Computed values

yttrium hexaboride (space group Pm-3m, No. 221), r2SCAN structure / r2SCAN with spin–orbit coupling / specific Sharvin conductance, (001) plane: 0.510 ×10¹⁵ S/m² / specific Sharvin conductance, (110) plane: 0.471 ×10¹⁵ S/m² / specific Sharvin conductance, (111) plane: 0.479 ×10¹⁵ S/m²
ordered Hf0.5Zr0.5O2 (space group Pc, No. 7), antimony-on-hafnium substitution, polar orthorhombic phase, Hf and Zr in alternate (001) planes, charge -2, spin 1/2, about C1 symmetry, nucleus: Zr with 7 O at 2.13 to 2.35 Å, with the most spin / DD-PBE0 on HSE06 geometries (remark: not checked against measurements; this charge is never the stable one; a lower, rearranged state exists; the sign means little, as η is near 1) / e²qQ/h (⁹¹Zr): -24.6 MHz
a-Si3N4 with an areal density of 4.3 per nm² for NH2 and 4.3 per nm² for NH, reaction N-H* + Hf(NMe2)4 → N-Hf(NMe2)3* + HNMe2 (Hf(NMe2)4 = tetrakis(dimethylamido)hafnium) at a full inhibitor layer of acetylacetone (enol) (bound by Hacac + NH2* → C5H7O2* + NH3; 3.4 per nm²), less one molecule per cell,, 1.16 nm² cell, gas at 10 Pa / transition-state theory on optB88-vdW//r2SCAN+rVV10 (remark: not checked against measurements; its edge-sharing tetrahedra may be unusually reactive; one patch of a glass that a learned potential made; the slab has a lower form; with estimated vibrations) / log10 of the site-normalised net rate (s⁻¹) at 150 °C, parallel reactions not considered: -18.6 / log10 of the site-normalised net rate (s⁻¹) at 250 °C, parallel reactions not considered: -16.3 / log10 of the site-normalised net rate (s⁻¹) at 350 °C, parallel reactions not considered: -14.7
carbon–xenon neutral-atom pair in isolation, lowest electronic state found, head-on collision, by centre-of-mass energy / scalar-relativistic r2SCAN (remark: not checked against measurements) / internuclear separation at closest approach for E = 1000 eV: 0.440 Å / internuclear separation at closest approach for E = 3000 eV: 0.2775 Å
monoclinic ZrO2 (space group P21/c), interstitial H next to interstitial H, charge -1, spin 1/2, about C1 symmetry, nucleus: Zr with 7 O at 2.06 to 2.28 Å, 3.32 Å from the atom with the most spin / r2SCAN on HSE06 geometries (remark: this charge is never the stable one) / site spin magnetisation (Voronoi-cell integration): 0.039 electrons
Al-for-Si substitution in the TiN(001)/a-SiO2/TiN(001) stack (excess O: 1.7 nm⁻²), 2.1 Å from the electrode's outer plane at interface 1, at a site bonded to 1 N + 3 O, 8.6×10¹³ per cm² / LAK (remark: one site in one model; only its sign was checked against measurements) / ΔΦ_B,n (> 0 when the effective work function increases): 0.31 eV
adsorbate layer of CN on Al3Ta(110) with Al termination, 1.4 nm² cell / RPBE//rev-vdW-DF2 (remark: not checked against measurements) / mean formation energy per adsorbate at 0.7 per nm², referenced to CH4(g), NH3(g) and H2(g): 2.85 eV
interstitial B at the (112)[1-10] symmetric tilt grain boundary in C11b MoSi2, 2.44 solute atoms per nm² / r2SCAN / nearest-neighbor B-Mo distance (shortest): 2.19 Å / nearest-neighbor B-Si distance (shortest): 2.26 Å / expansion normal to the boundary relative to the clean boundary: 0.07 Å
reduced-density amorphous InGaZnO4 (ρ = 5.53 g cm⁻³), O atom (bonded to 1 In, 1 Ga and 1 Zn; 3.94 Å from the defect) at an O vacancy (charge 0; the missing O was bonded to 3 In and 1 Ga; nearest metals In at 2.2 Å, Ga at 2.2 Å, In at 2.4 Å, In at 2.8 Å and In at 3.0 Å) / r2SCAN (remark: such values missed their lab check; a learned potential made the glass) / nuclear quadrupole coupling constant C_Q of ¹⁷O: 4.89 MHz / quadrupolar asymmetry parameter η_Q: 0.17
Ru(0001) (clean surface), reaction Ru(EtCp)2 → C14H17Ru* + H* (by C-H scission; Ru(EtCp)2 = bis(ethylcyclopentadienyl)ruthenium) at a full inhibitor layer of butanethiol (bound by BuSH → C4H9S* + ½ H2; 5.7 per nm²), less one molecule per cell,, 1.57 nm² cell, gas at 10 Pa / transition-state theory on r2SCAN+rVV10 (remark: not checked against measurements; an unconfirmed saddle; with estimated vibrations) / E_a(from adsorbed state, 250 °C) in the Arrhenius rate law: 0.65 eV / log10 of the prefactor of the reaction from the adsorbed state in s⁻¹ at 250 °C: 12.8 / log10 of the rate constant from the adsorbed state in s⁻¹ at 250 °C: 6.6 / log10 of the reverse rate constant in s⁻¹ at 250 °C: 9.1 / log10 of the probability of reaction per gas-surface collision at 250 °C: -6.2
zinc blende gallium arsenide (space group F-43m, No. 216), nitrogen in an interstitial position, charge -1, no free-carrier scattering, 1e20 defects/cm³, 300 K, relaxation-time approximation / r2SCAN + T-matrix and Boltzmann transport (remark: this method missed its lab check on dopants that give free carriers; the defect's scattering is probably a little low; rough, as an atom is too loosely held to be harmonic) / frequency below which phonons contribute 50% of κ_L: 2.3 THz / phonon mean free path Λ corresponding to a normalized cumulative thermal conductivity of 50%: 69 nm
Al vacancy on Al-terminated D023 Al3Zr(110), ideal cut, lowest-energy termination / PBEsol + transition-state theory with r2SCAN vibrations (remark: the same calculation in r2SCAN missed its lab check on pure metals' adatoms) / log10 D of the defect itself, not weighted by its concentration, in cm²/s at 300 °C along [-110]: -11.4 / log₁₀ δD (surface mass transport, cm³/s, 100 °C, along [-110], stoichiometric): -34.3 / log₁₀ δD (surface mass transport, cm³/s, 300 °C, along [-110], stoichiometric): -25.5 / log₁₀ δD (surface mass transport, cm³/s, 400 °C, along [-110], stoichiometric): -23.1
Al2O3 layer on the (0001) surface of GaN, O atom (bonded to 2 Al at 1.69 to 1.71 Å with an angle of 98°; 2.9 Å from the defect's centre; 5.1 Å into the amorphous Al2O3 from the interface at the Ga face (0001) of GaN) at an O vacancy (charge +2; 4.8 Å into the amorphous Al2O3 from the interface at the Ga face (0001) of GaN) in a stack / PBEsol ΔSCF on HSE06 geometries (remark: atoms' shifts narrowly missed their lab check; one small model of the interface; the glass has partly ordered; includes a wider rearrangement of the stack) / O 1s CLS vs. the same atom with the defect absent: -0.45 eV / O 1s core-level shift in the initial-state approximation, with respect to the same atom in the absence of the defect: -0.57 eV / screening part of the defect-induced O 1s core-level shift (same atom, with vs. without the defect): 0.12 eV
the gas-phase reaction Zr(OMe)3(SH) → Zr(OMe)3 + SH / a collision-limit estimate on r2SCAN-D4//PBE0-D3(BJ) (remark: not checked against measurements) / log10 k_∞ (s⁻¹), upper bound, 200 °C: -23.2 / log10 k_∞ (s⁻¹), upper bound, 300 °C: -15.9 / log10 k_∞ (s⁻¹), upper bound, 400 °C: -10.8
gaseous Fe(CO)3(PH3), name: tricarbonyl(phosphine)iron / binary-encounter-Bethe (BEB) theory on Hartree-Fock orbitals with an ωB97M-V threshold (remark: not checked against measurements; Hartree-Fock's electronic state may differ from DFT's; a ground state's spin is unsure) / σ_ion (total, electron impact, 50 eV): 12.9 Å² / σ_ion (total, electron impact, 70 eV): 14.4 Å² / σ_ion (total, electron impact, 100 eV): 14.7 Å² / σ_ion (total, electron impact, 200 eV): 12.7 Å² / σ_ion (total, electron impact, 500 eV): 8.08 Å² / σ_ion (total, electron impact, 1000 eV): 5.07 Å²
H3PO4-aided B-O hydrolysis step in the aqueous etching of borosilicate glass (cluster model B(OH)F-OSi(OH)3), 3 further explicit waters, etchant at 1 mol/L, associative path / ωB97M-V/SMD//B3LYP-D4 (remark: this method missed its lab check; in ωB97M-V/SMD it lies below a neighboring minimum, so is no barrier from that side) / Gibbs energy ΔG of transition state 2 (transfer of hydrogen) relative to the infinitely separated reactants at 25 °C: 8.1 kJ mol⁻¹
gaseous InMe(OMe), name: methoxo(methyl)indium / r2SCAN-D4//ωB97X-D3(BJ) (remark: not checked against measurements) / vertical ionization energy: 7.51 eV / adiabatic IP: 6.67 eV / VEA: 1.23 eV / EA_adiab: 1.62 eV / VDE (anion): 1.90 eV
hydroxylated α-cristobalite SiO2(101) (4.9 OH/nm², single silanols), etch step (*O)3Si(SH) + HCl(g) → (*O)2SiCl(SH) + *OH (HCl breaking the Si-O back bond), 1.63 nm² cell / RPBE//r2SCAN+rVV10 (remark: not checked against measurements) / pre-reaction adsorption energy (negative = favorable): -0.14 eV / reaction energy from separated reactants to product: 1.32 eV / reaction energy ΔE at the best site identified (product minus isolated reactants): 0.51 eV
gas-phase dissociative electron attachment e⁻ + Zr(OiPr)3 → Zr(OiPr)2 + OiPr⁻ / B2GP-PLYP-D3(BJ)//ωB97X-D3(BJ) (remark: not checked against measurements; a ground state's spin is unsure) / thermochemical threshold at 0 K: 3.62 eV
P21/c Hf0.5Zr0.5O2 with 3.12% of the cations replaced by Zn, charge-balanced by O vacancies at 1.56% site concentration, stress-free, one quasi-random Zr16Hf15ZnO63 cell / HSE06 on r2SCAN+rVV10 geometries (remark: not checked against measurements) / calculated E_gap (counting any defect levels): 5.4 eV
a-Al2O3 slab with 7.2 surface OH per nm², reaction [C6H5S]* + Mo(CO)6 → [C6H5S]Mo(CO)5* + CO at a full inhibitor layer of benzenethiol (bound by PhSH + OH* → C6H5S* + H2O; 2.7 per nm²), less one molecule per cell,, 1.11 nm² cell / optB88-vdW//r2SCAN+rVV10 (remark: not checked against measurements; one patch of a glass that a learned potential made; the slab has a lower form) / E_TS relative to the separated reactants: 0.16 eV / transition-state energy relative to the adsorbed state: 0.98 eV / energy of the adsorbed products relative to the separated reactants: -0.45 eV / energy of the separated products relative to the separated reactants: -0.24 eV
gas-phase ligand exchange Rh(C2H4)2Cp + AlCl3 → Rh(C2H4)2Cl + AlCpCl2 / ωB97X-D3(BJ) / new Rh–Cl bond length in the first product: 2.27 Å / Mayer bond order of the new Rh-Cl bond in the first product: 0.83 / charge on Rh in the first product from Hirshfeld population analysis: 0.38 e / length of the new aluminum–carbon bond in the second reaction product: 2.19 Å / Al–C Mayer bond order in the second product (new bond): 2.18 / Hirshfeld charge on Al in the second product: 0.46 e
4H-SiC (space group P63mc), La on Si's site, on the 2a site with 4 C neighbours at a mean 1.88 Å, with the pure elements as reservoirs / HSE06 (remark: a hybrid suits this metal reservoir poorly; not checked against measurements) / formation energy (E_F = E_g/2): 5.54 eV / equilibrium charge state for a mid-gap Fermi level: -1 e / formation energy (charge +2, Fermi level at VBM): 5.31 eV / formation energy (charge +1, Fermi level at VBM): 5.46 eV / formation energy (charge 0, Fermi level at VBM): 6.04 eV / formation energy (charge -1, Fermi level at VBM): 7.11 eV
amorphous In2O3, O atom (bonded to 4 In; 3.32 Å from the defect) at an O vacancy (charge 0; the missing O was bonded to 3 In; nearest metals In at 1.9 Å, In at 2.4 Å, In at 3.1 Å, In at 3.7 Å and In at 3.8 Å) / LAK on r2SCAN geometries (remark: such values missed their lab check; a learned potential made the glass; the structure isn't a minimum in HSE06; it may ionize in a larger cell; includes a lasting rearrangement of the glass) / nuclear quadrupole coupling constant C_Q of ¹⁷O: -2.24 MHz